Computed values

SrWAs3 (C2/m) by r²SCAN => density 6.038 g cm⁻³, avg. NN distance r<sub>NN</sub> 2.580 Å, lattice constant a 16.62 Å, unit-cell edge length b 4.500 Å, cell parameter along the c axis 7.456 Å, ∠(a, c) of the conventional cell 101.8 deg